Simulation summary

PBE+D3(BJ) run on NbMoW2S4Se4 (P-6m2) finished: volume = 18.8 Å^3/atom